Simulation summary

Task: estimate the DD-PBE0 on HSE06 geometries result for V_N-Y_Al in w-aluminum nitride (charge -1, spin 1, about Cs symmetry, nucleus: N with 4 Al at 1.86 to 1.95 Å, 3.65 Å from the atom with the most spin, mean of 2 alike) (remark: the ground state is unsure).
Answer: isotropic part of the nitrogen-14 hyperfine tensor 12.9 MHz, ¹⁴N anisotropic hyperfine constant b (A∥ = a + 2b) 1.28 MHz, C_Q(¹⁴N) 0.12 MHz and integrated spin magnetization in the atom's Voronoi volume 0.060 electrons

Q: What does PBEsol on HSE06 geometries give for the Mn_B defect in boron nitride (F4̄3m, No. 216) (charge -1, spin 5/2, about Td symmetry, nucleus: N with 3 B at 1.50 Å and 1 Mn at 1.86 Å, 1.86 Å from the atom with the most spin, mean of 4 alike)?
A: The isotropic part of the nitrogen-14 hyperfine tensor is -0.85 MHz, the ¹⁴N anisotropic hyperfine constant b (A∥ = a + 2b) is 0.93 MHz, the C_Q(¹⁴N) is -2.26 MHz and the integrated spin magnetization in the atom's Voronoi volume is 0.121 electrons.